Computed values

Sr4Sm4Ga3AlO16(1 1 0) (No. 8) / band alignment in G0W0 (on r²SCAN's bands) (remark: about 0.8 eV more on a face of like energy; 4f levels left out) / G0W0 conduction band offset relative to CdTe for the most stable surface: 3.06 eV